First-principles data

rorisite (CaClF) (P4/nmm, #129); DFT (r2SCAN); formation energy: -3.5 eV/atom